Calculated properties

formula, symmetry, method, remark, ΔH_f [eV per atom]
HfV2N, P4/nmm, DFT-PBEsol, -, -0.95
tetragonal intermetallic PdInAgCu, P4mm, DFT-PBEsol, -, -0.08
orthorhombic intermetallic Pt2CuZn, Cmmm, DFT-PBEsol, -, -0.36
rhombohedral AuRhSe2 (gold rhodium selenide), R-3m, DFT (LDA), -, -0.10
HfCu3S4, P-43m, optB88-vdW, -, -0.76
orthorhombic MoNb3CN2, Immm, DFT-PBEsol, -, -0.88
hexagonal IrCuZn4Si2 (iridium copper zinc silicide), P-6m2, DFT (LDA), -, -0.14
monoclinic Pb3WO6 (lead tungsten oxide), C2/m, hybrid DFT (HSE06), -, -1.46
monoclinic SnAu2Sb (tin gold antimonide), Pm, hybrid DFT (HSE06), doubtful: it includes the strain energy of another functional's geometry, -0.04
monoclinic Sc2InGaN4 (scandium indium gallium nitride), C2/m, r2SCAN+SOC, -, -1.07
PtGe2, Pnnm, DFT (LDA), -, -0.39
monoclinic Nb3S3SeTe2, Cm, r2SCAN+D3(BJ), -, -0.98
rhombohedral intermetallic Ti3NbRu, R3m, DFT (LDA), -, -0.30
tetragonal intermetallic SrMgZnGa2, I-4m2, WC, -, -0.40
monoclinic Mg3AsClI2, Pm, DFT-PBEsol, -, -1.04
trigonal PtBaSeO6, P312, r2SCAN+D3(BJ), -, -1.36